Relaxed structures from a DFT study of In on Si's site at the Si core of the basal 90° Shockley partial in SiC (P63mc)

They can include metastable forms and reference structures, such as a clean host or a free molecule. Learned potentials proposed many of the starting structures, and made any amorphous part.

The host after the guest has left (448 C and 448 Si atoms), relaxed in r2SCAN:
896
Lattice="19.5304 -20.1947 -1.4829 17.7455 20.1947 1.5496 0 0 12.3107" pbc="T T T"
C 7.014 -2.979 -0.084
Si 5.335 -2.253 -0.101
C 19.101 -17.97 -0.019
Si 20.898 -17.344 -0.026
C 15.688 -15.426 0.002
C 20.98 -15.449 -0.004
Si 17.46 -14.801 0.003
Si 22.773 -14.825 -0.001
C 17.499 -12.908 0.019
C 22.814 -12.919 0.023
Si 15.735 -12.277 0.022
Si 21.041 -12.283 0.022
Si 26.388 -12.315 0.045
C 10.428 -10.419 0.03
C 15.737 -10.398 0.037
C 21.055 -10.386 0.038
Si 13.963 -9.783 0.038
Si 19.276 -9.756 0.04
Si 24.622 -9.743 0.045
C 8.65 -7.952 0.008
Si 10.423 -7.359 0.04
C 31.831 -5.332 0.042
Si 6.938 -4.852 -0.031
Si 28.202 -4.588 0.042
C 33.76 -2.822 0.012
C 28.203 -2.615 0.019
Si 31.999 -2.162 0.008
C 26.4 -10.397 0.05
C 13.945 -7.903 0.053
C 19.259 -7.858 0.056
C 24.624 -7.824 0.056
C 29.984 -7.842 0.059
Si 15.701 -7.26 0.059
Si 21.033 -7.22 0.058
Si 26.408 -7.173 0.058
C 10.416 -5.51 0.062
C 15.651 -5.376 0.079
C 20.987 -5.326 0.07
C 26.398 -5.245 0.067
Si 12.143 -4.822 0.082
Si 17.399 -4.727 0.079
Si 22.761 -4.671 0.067
C 12.086 -2.937 0.127
C 17.281 -2.835 0.097
C 22.663 -2.769 0.067
Si 15.484 -2.22 0.113
Si 20.819 -2.177 0.081
Si 26.259 -2.072 0.117
C 15.251 -0.335 0.139
C 20.607 -0.294 0.087
Si 18.78 0.328 0.098
Si 24.079 0.389 0.12
Si 10.323 -2.409 0.154
Si 13.424 0.276 0.19
C 25.871 -0.225 0.255
C 9.896 -0.576 0.449
C 8.309 -0.559 1.1
Si 7.893 -2.392 1.442
C 2.93 -0.317 1.421
C 29.654 -0.199 1.386
Si 4.758 0.293 1.37
C 4.934 2.184 1.434
Si 6.774 2.767 1.439
Si 18.241 -17.334 1.523
C 23.653 -15.47 1.534
C 18.324 -15.441 1.539
Si 14.828 -14.781 1.543
Si 20.107 -14.811 1.539
Si 7.77 -7.35 1.54
C 7.783 -5.495 1.522
C 4.44 -2.874 1.451
C 31.017 -2.768 1.55
Si 2.716 -2.212 1.457
Si 34.683 -2.189 1.544
Si 29.23 -2.057 1.528
C 34.891 -0.294 1.522
Si 36.688 0.333 1.52
Si 31.435 0.38 1.477
C 31.591 2.272 1.532
Si 33.362 2.88 1.536
C 6.816 4.676 1.494
Si 10.434 10.428 1.546
C 15.804 12.307 1.534
C 21.102 12.287 1.536
Si 17.588 12.932 1.531
Si 22.874 12.89 1.537
Si 12.252 12.962 1.536
C 17.65 14.824 1.512
C 22.912 14.766 1.514
Si 14.114 15.476 1.515
Si 19.44 15.453 1.505
C 19.559 17.35 1.475
Si 17.816 17.995 1.48
C 14.854 -12.898 1.558
C 20.15 -12.911 1.558
C 25.487 -12.945 1.577
Si 13.089 -12.277 1.562
Si 18.382 -12.282 1.561
Si 23.712 -12.292 1.567
C 13.088 -10.41 1.574
C 18.39 -10.392 1.576
C 23.727 -10.385 1.581
Si 11.313 -9.812 1.572
Si 16.615 -9.766 1.579
Si 21.945 -9.75 1.581
Si 27.293 -9.747 1.592
C 11.305 -7.949 1.58
C 16.594 -7.875 1.595
C 21.935 -7.844 1.595
C 27.302 -7.817 1.596
Si 13.057 -7.302 1.594
Si 18.358 -7.24 1.597
Si 23.714 -7.201 1.597
Si 29.088 -7.178 1.592
C 13.024 -5.428 1.617
C 18.305 -5.352 1.613
C 23.677 -5.3 1.608
C 29.107 -5.244 1.584
Si 9.546 -4.919 1.602
Si 14.757 -4.754 1.623
Si 20.066 -4.707 1.612
Si 30.938 -4.669 1.573
Si 25.459 -4.639 1.618
C 19.95 -2.814 1.62
C 25.369 -2.74 1.647
Si 18.135 -2.199 1.631
Si 23.505 -2.143 1.629
C 17.924 -0.315 1.638
Si 21.427 0.347 1.638
C 10.505 2.083 1.645
C 15.931 2.201 1.638
C 21.24 2.237 1.624
C 26.425 2.389 1.64
Si 12.299 2.767 1.641
Si 17.691 2.839 1.624
Si 22.977 2.885 1.626
Si 28.165 3.023 1.553
C 12.232 4.67 1.6
C 17.607 4.728 1.601
C 22.912 4.77 1.604
C 28.173 4.87 1.561
Si 8.623 5.285 1.56
Si 14.015 5.33 1.597
Si 19.369 5.371 1.598
Si 24.656 5.435 1.6
Si 29.945 5.449 1.557
C 8.634 7.217 1.554
C 13.99 7.237 1.575
C 19.334 7.263 1.579
C 24.638 7.305 1.583
C 29.951 7.317 1.571
Si 12.203 7.859 1.568
Si 17.554 7.882 1.575
Si 22.865 7.902 1.581
Si 28.177 7.918 1.573
C 12.209 9.771 1.551
C 17.55 9.772 1.556
C 22.856 9.773 1.564
Si 15.777 10.406 1.551
Si 21.089 10.402 1.556
Si 26.398 10.38 1.57
C 9.56 -3.089 1.665
C 14.655 -2.862 1.65
Si 12.87 -2.263 1.675
C 23.236 -0.265 1.651
Si 16.105 0.309 1.663
C 12.574 -0.38 1.756
Si 10.703 0.183 1.888
Si 26.631 0.543 1.871
Si 7.492 0.206 2.748
C 5.62 -0.359 2.879
Si 28.83 0.542 2.861
Si 6.938 -4.852 3.046
C 7.014 -2.979 2.994
Si 5.336 -2.253 2.977
C 32.241 -0.269 3.03
Si 2.072 0.322 2.971
C 7.682 2.104 2.968
C 2.237 2.214 2.991
Si 4.052 2.827 2.982
Si 5.927 5.333 3.035
C 20.293 14.809 3.049
Si 22.074 15.424 3.044
Si 16.787 15.464 3.048
C 16.906 17.361 3.027
C 19.096 -17.971 3.06
Si 20.896 -17.345 3.053
C 20.979 -15.45 3.074
C 15.681 -15.43 3.08
Si 17.456 -14.804 3.08
Si 22.772 -14.825 3.078
C 17.496 -12.91 3.097
C 22.813 -12.919 3.101
Si 15.732 -12.281 3.101
Si 21.04 -12.284 3.101
Si 26.388 -12.314 3.123
C 10.428 -10.423 3.109
C 15.736 -10.4 3.115
C 21.054 -10.388 3.116
C 26.4 -10.395 3.127
Si 13.963 -9.785 3.117
Si 19.274 -9.758 3.119
Si 24.621 -9.744 3.123
C 8.651 -7.953 3.085
C 13.945 -7.905 3.131
C 19.256 -7.861 3.134
C 24.62 -7.826 3.134
C 29.979 -7.832 3.131
Si 10.423 -7.36 3.118
Si 15.701 -7.261 3.137
Si 21.028 -7.226 3.136
Si 26.405 -7.176 3.139
C 10.416 -5.51 3.139
C 20.977 -5.334 3.149
C 31.823 -5.325 3.114
Si 28.189 -4.58 3.118
C 33.745 -2.817 3.086
C 28.178 -2.605 3.093
Si 31.977 -2.157 3.079
Si 34.037 0.346 3.055
C 34.202 2.236 3.074
C 28.999 2.39 3.076
Si 9.541 2.691 3.137
Si 30.76 2.937 3.074
C 9.524 4.624 3.117
C 14.929 4.709 3.141
C 20.265 4.745 3.139
C 25.537 4.832 3.141
C 30.806 4.811 3.091
Si 11.316 5.294 3.13
Si 16.702 5.355 3.135
Si 22.021 5.39 3.137
Si 27.293 5.463 3.108
C 11.308 7.217 3.108
C 16.667 7.253 3.116
C 21.991 7.275 3.12
C 27.291 7.323 3.112
Si 9.529 7.862 3.094
Si 14.882 7.871 3.111
Si 20.215 7.889 3.115
Si 25.517 7.913 3.119
C 9.537 9.783 3.084
C 14.883 9.769 3.093
C 20.207 9.772 3.098
C 25.511 9.773 3.11
Si 13.107 10.41 3.088
Si 18.438 10.406 3.092
Si 23.739 10.39 3.1
C 13.134 12.32 3.075
C 18.46 12.301 3.073
C 23.742 12.262 3.081
Si 14.926 12.94 3.071
Si 20.237 12.921 3.071
C 14.987 14.835 3.056
C 15.651 -5.376 3.157
C 26.392 -5.255 3.151
Si 12.143 -4.822 3.16
Si 17.4 -4.727 3.156
Si 22.747 -4.686 3.151
C 12.087 -2.936 3.205
C 17.285 -2.834 3.171
C 22.629 -2.792 3.163
Si 10.323 -2.41 3.232
Si 15.485 -2.22 3.188
Si 20.798 -2.181 3.164
Si 26.23 -2.071 3.2
C 15.251 -0.335 3.211
C 20.565 -0.299 3.166
Si 18.76 0.326 3.175
Si 24.034 0.377 3.222
C 13.239 2.168 3.192
C 18.593 2.219 3.164
C 23.853 2.268 3.171
Si 15.011 2.817 3.172
Si 20.343 2.858 3.157
Si 25.559 2.971 3.175
Si 13.424 0.276 3.265
C 25.826 -0.217 3.363
C 9.897 -0.576 3.527
C 8.31 -0.559 4.178
C 29.6 -0.202 4.449
Si 4.759 0.293 4.447
C 4.441 -2.874 4.529
Si 7.893 -2.392 4.519
Si 2.717 -2.213 4.535
C 2.932 -0.317 4.498
Si 31.391 0.379 4.548
C 4.935 2.184 4.511
Si 6.775 2.767 4.517
C 18.006 19.892 4.541
Si 18.233 -17.336 4.601
C 23.653 -15.47 4.612
C 18.32 -15.444 4.617
Si 14.819 -14.788 4.622
Si 20.104 -14.812 4.617
C 14.85 -12.904 4.636
C 20.148 -12.912 4.636
Si 13.085 -12.284 4.641
Si 18.38 -12.284 4.639
Si 23.712 -12.293 4.645
Si 11.313 -9.812 4.649
Si 7.77 -7.351 4.618
C 7.783 -5.495 4.6
Si 30.933 -4.668 4.648
C 31.004 -2.768 4.624
Si 34.674 -2.189 4.619
Si 29.211 -2.061 4.601
C 34.868 -0.294 4.602
Si 36.677 0.333 4.599
C 31.573 2.266 4.608
Si 33.348 2.876 4.613
Si 28.149 3.008 4.632
C 6.817 4.676 4.572
C 28.168 4.857 4.639
Si 8.623 5.285 4.638
Si 29.938 5.44 4.635
C 8.634 7.216 4.631
C 29.949 7.311 4.648
Si 12.202 7.86 4.645
C 12.207 9.773 4.628
C 17.55 9.772 4.634
C 22.857 9.772 4.64
Si 10.432 10.433 4.621
Si 15.777 10.406 4.629
Si 21.089 10.401 4.634
Si 26.398 10.378 4.647
C 15.805 12.307 4.612
C 21.102 12.287 4.613
Si 17.588 12.932 4.609
Si 22.874 12.889 4.615
Si 12.249 12.967 4.61
C 17.651 14.824 4.59
C 22.912 14.765 4.591
Si 14.108 15.48 4.589
Si 19.44 15.453 4.583
C 19.56 17.35 4.554
Si 17.817 17.995 4.559
C 25.486 -12.945 4.654
C 13.086 -10.415 4.653
C 18.39 -10.394 4.655
C 23.727 -10.386 4.659
Si 16.614 -9.768 4.658
Si 21.944 -9.751 4.659
Si 27.293 -9.748 4.67
C 11.305 -7.95 4.657
C 16.593 -7.877 4.673
C 21.933 -7.846 4.673
C 27.3 -7.818 4.676
Si 13.057 -7.302 4.671
Si 18.357 -7.241 4.676
Si 23.712 -7.204 4.676
Si 29.087 -7.178 4.667
C 13.024 -5.427 4.695
C 18.303 -5.353 4.693
C 23.673 -5.304 4.689
C 29.101 -5.243 4.657
Si 9.546 -4.919 4.679
Si 14.758 -4.754 4.7
Si 20.063 -4.709 4.692
Si 25.453 -4.642 4.699
C 9.56 -3.089 4.742
C 14.656 -2.861 4.728
C 19.942 -2.816 4.705
C 25.351 -2.744 4.732
Si 18.128 -2.198 4.712
Si 23.484 -2.15 4.711
C 17.903 -0.314 4.714
C 23.168 -0.277 4.719
Si 16.096 0.309 4.74
Si 21.38 0.345 4.71
C 10.506 2.083 4.723
C 15.927 2.202 4.714
C 21.227 2.238 4.698
C 26.407 2.39 4.723
Si 12.299 2.767 4.719
Si 17.686 2.841 4.699
Si 22.964 2.887 4.7
C 12.233 4.669 4.677
C 17.605 4.729 4.677
C 22.907 4.77 4.679
Si 14.016 5.33 4.675
Si 19.368 5.372 4.672
Si 24.654 5.432 4.677
C 13.989 7.237 4.653
C 19.334 7.264 4.655
C 24.638 7.302 4.661
Si 17.554 7.882 4.652
Si 22.865 7.901 4.655
Si 28.176 7.912 4.653
Si 12.871 -2.262 4.752
C 12.577 -0.38 4.833
Si 10.704 0.183 4.966
Si 26.576 0.545 4.976
Si 7.492 0.206 5.826
Si 28.764 0.522 5.943
C 5.621 -0.359 5.957
Si 2.072 0.321 6.046
C 7.682 2.104 6.046
C 19.097 -17.972 6.134
Si 20.896 -17.346 6.129
Si 6.939 -4.853 6.124
C 7.014 -2.979 6.072
Si 5.336 -2.253 6.055
C 32.191 -0.269 6.115
Si 34.01 0.344 6.136
C 2.237 2.213 6.068
Si 4.052 2.827 6.059
Si 5.927 5.333 6.112
C 13.133 12.322 6.149
Si 14.925 12.941 6.147
Si 20.237 12.921 6.148
C 14.984 14.837 6.13
C 20.294 14.809 6.126
Si 22.074 15.423 6.122
Si 16.785 15.465 6.124
C 16.9 17.363 6.102
C 20.979 -15.451 6.151
C 15.674 -15.436 6.157
Si 17.451 -14.807 6.158
Si 22.772 -14.826 6.155
C 17.494 -12.912 6.175
C 22.813 -12.919 6.179
Si 15.729 -12.285 6.178
Si 21.04 -12.284 6.178
Si 26.388 -12.315 6.2
C 10.428 -10.423 6.185
C 15.735 -10.403 6.193
C 21.055 -10.387 6.195
C 26.4 -10.397 6.205
Si 13.963 -9.785 6.193
Si 19.275 -9.758 6.196
Si 24.622 -9.744 6.202
C 8.651 -7.953 6.163
C 13.945 -7.905 6.208
C 19.257 -7.86 6.212
C 24.621 -7.825 6.213
C 29.983 -7.842 6.201
Si 10.424 -7.36 6.195
Si 15.7 -7.26 6.215
Si 21.03 -7.224 6.214
Si 26.405 -7.175 6.22
C 10.416 -5.51 6.217
C 15.65 -5.376 6.235
C 20.98 -5.33 6.23
C 31.825 -5.327 6.185
C 26.39 -5.248 6.233
Si 12.143 -4.821 6.237
Si 17.399 -4.726 6.235
Si 22.751 -4.681 6.235
Si 28.188 -4.588 6.195
C 33.741 -2.814 6.16
C 28.174 -2.615 6.171
Si 20.793 -2.176 6.248
Si 31.97 -2.161 6.152
C 20.524 -0.297 6.238
C 18.583 2.22 6.24
C 34.188 2.233 6.152
C 23.826 2.27 6.249
C 28.98 2.365 6.154
Si 9.541 2.69 6.215
Si 20.33 2.863 6.23
Si 30.74 2.925 6.152
C 9.524 4.624 6.194
C 14.93 4.709 6.219
C 20.261 4.748 6.214
C 25.529 4.828 6.223
C 30.797 4.799 6.17
Si 11.317 5.293 6.207
Si 16.703 5.355 6.213
Si 22.013 5.403 6.207
Si 27.292 5.443 6.192
C 11.308 7.216 6.186
C 16.668 7.253 6.194
C 21.987 7.283 6.194
C 27.291 7.31 6.193
Si 9.529 7.861 6.17
Si 14.882 7.871 6.189
Si 20.213 7.892 6.191
Si 25.518 7.909 6.197
C 9.537 9.783 6.159
C 14.883 9.769 6.17
C 20.206 9.774 6.175
C 25.512 9.771 6.187
Si 13.107 10.411 6.164
Si 18.437 10.407 6.17
Si 23.739 10.388 6.177
C 18.46 12.301 6.15
C 23.742 12.26 6.159
C 12.088 -2.936 6.282
C 17.283 -2.832 6.253
C 22.636 -2.787 6.256
Si 10.324 -2.409 6.309
Si 15.485 -2.219 6.268
Si 26.214 -2.064 6.277
C 15.252 -0.334 6.294
Si 13.425 0.277 6.345
Si 18.739 0.327 6.25
Si 23.942 0.369 6.268
C 13.239 2.169 6.27
Si 15.012 2.817 6.251
Si 25.538 2.967 6.256
C 25.722 -0.229 6.431
C 9.898 -0.576 6.605
C 8.31 -0.559 7.255
Si 4.759 0.293 7.525
C 4.44 -2.875 7.606
Si 7.893 -2.392 7.597
Si 2.717 -2.213 7.611
C 2.932 -0.317 7.575
C 29.473 -0.211 7.575
Si 31.34 0.378 7.642
C 4.935 2.184 7.588
Si 6.775 2.767 7.594
C 6.817 4.676 7.65
C 19.559 17.35 7.63
Si 17.815 17.995 7.635
C 18.006 19.891 7.614
Si 18.237 -17.336 7.675
C 23.653 -15.47 7.689
C 18.322 -15.444 7.692
Si 14.814 -14.797 7.7
Si 20.105 -14.812 7.693
C 14.847 -12.909 7.714
C 20.149 -12.912 7.713
C 25.487 -12.945 7.732
Si 13.084 -12.284 7.716
Si 18.38 -12.283 7.715
Si 23.712 -12.293 7.722
C 13.086 -10.415 7.728
C 18.39 -10.393 7.732
C 23.728 -10.386 7.737
Si 11.313 -9.812 7.726
Si 16.615 -9.767 7.734
Si 27.294 -9.751 7.746
Si 21.947 -9.747 7.736
C 11.305 -7.949 7.734
Si 7.77 -7.351 7.695
Si 13.057 -7.301 7.748
Si 29.094 -7.194 7.736
C 7.783 -5.495 7.677
C 29.118 -5.277 7.72
Si 30.94 -4.678 7.722
C 31.018 -2.773 7.695
Si 34.675 -2.19 7.694
Si 29.224 -2.102 7.681
C 34.875 -0.296 7.666
Si 36.679 0.332 7.67
C 31.553 2.259 7.689
Si 28.128 2.94 7.725
Si 33.337 2.87 7.693
C 22.895 4.798 7.747
C 28.159 4.813 7.725
Si 8.624 5.285 7.715
Si 29.927 5.42 7.715
C 8.634 7.217 7.709
C 13.99 7.236 7.731
C 19.335 7.264 7.734
C 24.637 7.306 7.738
C 29.944 7.297 7.727
Si 12.203 7.859 7.723
Si 17.555 7.882 7.73
Si 22.863 7.901 7.733
Si 28.176 7.912 7.729
C 12.209 9.771 7.705
C 17.55 9.773 7.712
C 22.856 9.772 7.718
Si 10.434 10.428 7.696
Si 15.777 10.406 7.706
Si 21.088 10.401 7.711
Si 26.398 10.378 7.724
C 15.804 12.307 7.688
C 21.102 12.287 7.691
Si 17.588 12.932 7.685
Si 22.874 12.889 7.692
Si 12.249 12.965 7.684
C 17.65 14.825 7.666
C 22.912 14.765 7.669
Si 14.107 15.481 7.664
Si 19.44 15.453 7.66
C 16.594 -7.876 7.75
C 21.939 -7.84 7.75
C 27.304 -7.825 7.751
Si 18.358 -7.24 7.753
Si 23.72 -7.195 7.754
C 13.024 -5.427 7.772
C 18.304 -5.351 7.771
C 23.689 -5.287 7.771
Si 9.546 -4.919 7.757
Si 14.757 -4.754 7.778
Si 20.063 -4.706 7.772
Si 25.476 -4.618 7.793
C 9.561 -3.089 7.82
C 14.655 -2.86 7.806
C 19.941 -2.812 7.788
Si 12.87 -2.262 7.831
Si 18.129 -2.196 7.793
Si 23.492 -2.123 7.805
C 17.911 -0.312 7.805
C 23.08 -0.27 7.774
Si 16.099 0.309 7.825
Si 21.339 0.348 7.778
C 10.506 2.083 7.801
C 15.928 2.202 7.795
C 21.21 2.244 7.771
C 26.378 2.353 7.809
Si 12.299 2.767 7.797
Si 17.688 2.841 7.78
Si 22.932 2.929 7.764
C 12.233 4.669 7.755
C 17.606 4.73 7.757
Si 14.016 5.329 7.753
Si 19.369 5.373 7.752
Si 24.649 5.438 7.756
C 25.415 -2.686 7.857
C 12.576 -0.379 7.912
Si 10.704 0.183 8.044
Si 26.024 0.541 8.128
Si 7.492 0.206 8.903
C 5.62 -0.359 9.034
C 7.014 -2.979 9.149
Si 5.336 -2.253 9.132
Si 2.072 0.321 9.122
C 7.682 2.104 9.123
C 2.237 2.213 9.145
Si 4.052 2.827 9.136
C 19.099 -17.971 9.211
Si 20.897 -17.345 9.206
C 20.98 -15.45 9.228
C 15.684 -15.43 9.234
Si 17.457 -14.804 9.234
Si 22.773 -14.825 9.232
C 8.65 -7.952 9.241
Si 6.938 -4.852 9.201
C 33.749 -2.818 9.239
Si 31.981 -2.165 9.231
C 32.225 -0.274 9.169
Si 34.028 0.342 9.199
Si 28.794 0.398 9.2
Si 23.951 0.532 9.207
C 34.196 2.233 9.224
Si 30.724 2.896 9.24
Si 5.927 5.333 9.19
Si 9.53 7.861 9.248
C 9.539 9.782 9.237
C 14.883 9.769 9.248
Si 13.107 10.41 9.242
Si 18.437 10.407 9.247
C 13.133 12.32 9.226
C 18.46 12.301 9.228
C 23.742 12.261 9.236
Si 14.924 12.941 9.224
Si 20.236 12.921 9.226
C 14.984 14.837 9.206
C 20.293 14.809 9.204
Si 22.074 15.423 9.199
Si 16.784 15.464 9.201
C 16.901 17.362 9.178
C 17.497 -12.909 9.251
C 22.814 -12.919 9.256
Si 15.732 -12.281 9.253
Si 21.041 -12.282 9.255
Si 26.388 -12.315 9.278
C 10.428 -10.42 9.262
C 15.736 -10.4 9.268
C 21.056 -10.385 9.272
C 26.401 -10.398 9.283
Si 13.963 -9.784 9.27
Si 19.276 -9.756 9.273
Si 24.623 -9.744 9.279
C 13.945 -7.904 9.285
C 19.259 -7.858 9.289
C 24.626 -7.825 9.29
C 29.982 -7.84 9.285
Si 10.423 -7.359 9.272
Si 15.7 -7.26 9.292
Si 21.032 -7.221 9.292
Si 26.412 -7.181 9.293
C 10.416 -5.51 9.294
C 15.65 -5.376 9.312
C 20.983 -5.328 9.307
C 26.419 -5.263 9.305
C 31.827 -5.331 9.265
Si 12.143 -4.821 9.315
Si 17.399 -4.726 9.313
Si 22.754 -4.674 9.311
Si 28.246 -4.648 9.275
C 17.282 -2.833 9.332
C 22.636 -2.781 9.33
C 28.317 -2.754 9.258
Si 15.484 -2.219 9.347
Si 20.801 -2.174 9.328
C 20.56 -0.292 9.343
Si 18.757 0.329 9.346
C 13.24 2.169 9.349
C 18.59 2.221 9.324
C 28.952 2.29 9.257
C 23.779 2.385 9.317
Si 9.541 2.69 9.293
Si 15.012 2.817 9.33
Si 20.338 2.863 9.315
Si 25.531 2.991 9.341
C 9.524 4.624 9.272
C 14.93 4.709 9.297
C 20.264 4.748 9.297
C 25.532 4.845 9.303
C 30.786 4.78 9.252
Si 11.317 5.293 9.285
Si 16.703 5.355 9.292
Si 22.016 5.401 9.296
Si 27.293 5.455 9.263
C 11.309 7.216 9.264
C 16.669 7.253 9.272
C 21.989 7.282 9.277
C 27.292 7.319 9.265
Si 14.883 7.87 9.267
Si 20.214 7.892 9.271
Si 25.517 7.913 9.274
C 20.206 9.774 9.253
C 25.511 9.773 9.265
Si 23.738 10.389 9.255
C 12.087 -2.936 9.36
Si 10.323 -2.409 9.387
Si 26.522 -2.092 9.355
C 15.252 -0.334 9.374
Si 13.425 0.277 9.424
C 27.033 -0.242 9.464
C 9.897 -0.576 9.682
C 8.31 -0.559 10.333
Si 4.758 0.293 10.602
C 4.44 -2.874 10.683
Si 7.893 -2.392 10.675
Si 2.716 -2.213 10.689
C 2.931 -0.317 10.652
C 34.88 -0.295 10.743
C 29.708 -0.241 10.677
Si 36.683 0.332 10.747
Si 31.451 0.367 10.73
C 4.935 2.184 10.666
Si 6.775 2.767 10.672
C 6.817 4.676 10.727
C 17.649 14.824 10.744
C 22.912 14.765 10.746
Si 14.11 15.478 10.743
Si 19.439 15.453 10.738
C 19.559 17.35 10.708
Si 17.815 17.995 10.712
C 18.006 19.891 10.689
Si 18.243 -17.333 10.754
C 23.654 -15.47 10.767
C 18.325 -15.441 10.77
Si 14.833 -14.776 10.777
Si 20.107 -14.81 10.771
C 14.857 -12.894 10.792
C 20.15 -12.91 10.79
C 25.487 -12.945 10.809
Si 13.089 -12.277 10.794
Si 18.382 -12.282 10.793
Si 23.712 -12.292 10.8
C 13.088 -10.41 10.806
C 18.391 -10.392 10.809
C 23.728 -10.385 10.814
Si 11.313 -9.81 10.804
Si 16.615 -9.766 10.811
Si 27.294 -9.751 10.826
Si 21.948 -9.746 10.814
C 11.305 -7.948 10.812
C 16.594 -7.875 10.828
C 21.941 -7.838 10.827
C 27.305 -7.824 10.831
Si 7.77 -7.35 10.773
Si 13.057 -7.301 10.826
Si 18.359 -7.24 10.83
Si 23.723 -7.194 10.83
Si 29.096 -7.195 10.831
C 7.783 -5.495 10.755
C 13.024 -5.427 10.85
C 18.304 -5.351 10.847
C 23.695 -5.286 10.839
C 29.125 -5.278 10.829
Si 9.546 -4.919 10.835
Si 20.064 -4.706 10.848
Si 30.953 -4.686 10.811
Si 25.485 -4.616 10.835
C 31.051 -2.792 10.794
C 25.44 -2.683 10.838
Si 34.679 -2.19 10.774
Si 23.553 -2.118 10.832
Si 29.281 -2.101 10.782
C 23.318 -0.234 10.828
C 31.585 2.261 10.767
Si 33.356 2.876 10.767
Si 28.152 3.006 10.796
C 12.233 4.669 10.833
C 17.607 4.73 10.836
C 22.903 4.797 10.848
C 28.169 4.856 10.794
Si 8.624 5.285 10.793
Si 14.016 5.329 10.831
Si 19.37 5.372 10.833
Si 24.652 5.445 10.839
Si 29.939 5.439 10.793
C 8.635 7.217 10.787
C 13.99 7.237 10.808
C 19.335 7.264 10.813
C 24.638 7.311 10.818
C 29.949 7.31 10.804
Si 12.203 7.859 10.801
Si 17.555 7.882 10.808
Si 22.864 7.903 10.814
Si 28.177 7.916 10.805
C 12.209 9.771 10.783
C 17.55 9.773 10.789
C 22.855 9.773 10.797
Si 10.434 10.428 10.776
Si 15.777 10.406 10.784
Si 21.088 10.402 10.789
Si 26.398 10.38 10.803
C 15.803 12.307 10.766
C 21.102 12.287 10.769
Si 17.587 12.932 10.763
Si 22.874 12.889 10.77
Si 12.25 12.962 10.763
Si 14.757 -4.754 10.856
C 9.56 -3.089 10.897
C 14.654 -2.861 10.884
C 19.943 -2.814 10.863
Si 12.87 -2.262 10.908
Si 18.131 -2.199 10.871
C 17.915 -0.314 10.884
Si 16.102 0.309 10.903
Si 21.449 0.359 10.856
C 10.506 2.083 10.879
C 15.931 2.202 10.873
C 21.232 2.244 10.859
C 26.407 2.372 10.879
Si 12.299 2.767 10.875
Si 17.691 2.841 10.86
Si 22.95 2.924 10.871
C 12.575 -0.38 10.99
Si 10.703 0.183 11.122
Si 26.781 0.561 11.158
Si 7.491 0.206 11.981
C 5.619 -0.359 12.112
Si 28.903 0.564 12.146
Si 2.072 0.322 12.201
C 7.682 2.104 12.201
C 2.237 2.214 12.223
Si 4.052 2.827 12.214
C 32.274 -0.275 12.27
Si 34.054 0.344 12.29
C 34.206 2.236 12.304
C 29.029 2.417 12.318
Si 30.778 2.952 12.312
C 9.524 4.624 12.35
C 30.816 4.821 12.326
Si 5.927 5.333 12.268
Si 27.294 5.464 12.341
C 11.309 7.216 12.341
C 16.668 7.253 12.35
C 27.291 7.324 12.343
Si 9.53 7.861 12.327
Si 14.882 7.871 12.345
C 9.539 9.783 12.316
C 14.883 9.769 12.326
C 20.206 9.774 12.331
C 25.511 9.776 12.343
Si 13.107 10.41 12.321
Si 18.437 10.407 12.325
Si 23.738 10.39 12.334
C 13.133 12.321 12.306
C 18.46 12.301 12.305
C 23.742 12.262 12.314
Si 14.925 12.94 12.302
Si 20.236 12.921 12.304
C 14.985 14.835 12.285
C 20.293 14.809 12.281
Si 22.074 15.424 12.277
Si 16.786 15.464 12.28
C 16.904 17.361 12.257
C 13.24 2.169 12.426
C 18.597 2.219 12.4
C 23.854 2.277 12.399
Si 9.541 2.691 12.37
Si 15.012 2.817 12.407
Si 20.344 2.859 12.396
Si 25.558 2.974 12.412
C 14.93 4.709 12.375
C 20.266 4.746 12.375
C 25.538 4.835 12.375
Si 11.316 5.293 12.363
Si 16.703 5.355 12.37
Si 22.017 5.402 12.379
C 21.988 7.283 12.358
Si 20.214 7.892 12.35
Si 25.517 7.916 12.352
C 18.006 19.892 13.769
